DFT results

Compound & Symmetry & Method & Result \\
\hline
ScAlWO$_6$ & #163 & r2SCAN & quadrupole coupling size (O) 1.28 MHz; highest NQR line (O) 0.364 MHz \\
Pd4Ag3Bi & I4/mmm & r2SCAN & quadrupole coupling size (Bi) 111 MHz; highest NQR line (Bi) 18.5 MHz \\
SrTi(BO$_3$)$_2$ & #148 & r2SCAN & quadrupole coupling size (Ti) 0.128 MHz; highest NQR line (Ti) 0.027 MHz; field gradient Vzz (B) 2.74 ×10²¹ V/m²; field gradient's asymmetry (B) 0.00; quadrupole coupling size (B) 2.68 MHz; highest NQR line (B) 1.34 MHz \\
ordered HfPdAuIn$_{0.5}$Al$_{0.5}$ & #115 & r2SCAN & quadrupole coupling size (In) 36.9 MHz; highest NQR line (In) 6.15 MHz; field gradient Vzz (Al) 0.53 ×10²¹ V/m²; field gradient's asymmetry (Al) 0.00; quadrupole coupling size (Al) 1.88 MHz; highest NQR line (Al) 0.564 MHz \\
C$_3$H$_{12}$Li$_2$N$_6$O$_7$S & #15 & r2SCAN+rVV10 & quadrupole coupling size (S) 0.259 MHz; highest NQR line (S) 0.147 MHz \\
CrGeSe$_4$ & #12 & r2SCAN+rVV10 & quadrupole coupling size (Ge) 2.38 MHz; highest NQR line (Ge) 0.395 MHz \\
Mg2RuIn & Imm2 & r2SCAN & quadrupole coupling size (In) 148 MHz; highest NQR line (In) 24.6 MHz \\
Ba$_6$SbS$_2$Cl$_3$ & #12 & r2SCAN+rVV10 & quadrupole coupling size (S) 2.14 MHz; highest NQR line (S) 1.07 MHz \\
KCuZrSe3 & Cmcm & r2SCAN & quadrupole coupling size (Cu) 5.24 MHz; highest NQR line (Cu) 2.62 MHz; field gradient Vzz (Zr) 2.53 ×10²¹ V/m²; field gradient's asymmetry (Zr) 0.46; quadrupole coupling size (Zr) 10.8 MHz; highest NQR line (Zr) 3.11 MHz \\
Ac2CdZrO6 & P21/c & r2SCAN & quadrupole coupling size (Zr) 8.40 MHz; highest NQR line (Zr) 2.36 MHz \\
RbScP$_2$S$_7$ & #5 & r2SCAN+rVV10 & quadrupole coupling size (Sc) 5.35 MHz; highest NQR line (Sc) 1.13 MHz; field gradient Vzz (P) 3.40 ×10²¹ V/m²; field gradient's asymmetry (P) 0.15 \\
Cs$_2$ZrF$_6$ & #164 & r2SCAN & quadrupole coupling size (Zr) 18.1 MHz; highest NQR line (Zr) 5.42 MHz; field gradient Vzz (F) 2.06 ×10²¹ V/m²; field gradient's asymmetry (F) 0.30 \\
C$_{22}$H$_{26}$F$_4$I$_2$N$_4$O$_2$ & #2 & r2SCAN+rVV10 & quadrupole coupling size (I) 2014 MHz; highest NQR line (I) 604 MHz \\
Zr$_2$TiIr$_9$ & #123 & r2SCAN & quadrupole coupling size (Ti) 1.75 MHz; highest NQR line (Ti) 0.375 MHz \\
NbO$_2$ & #141 & r2SCAN & quadrupole coupling size (O) 2.14 MHz; highest NQR line (O) 0.567 MHz \\
CaTaAs$_2$ & #166 & r2SCAN & quadrupole coupling size (Ta) 1129 MHz; highest NQR line (Ta) 242 MHz; field gradient Vzz (As) -4.22 ×10²¹ V/m²; field gradient's asymmetry (As) 0.00; quadrupole coupling size (As) 31.7 MHz; highest NQR line (As) 15.9 MHz \\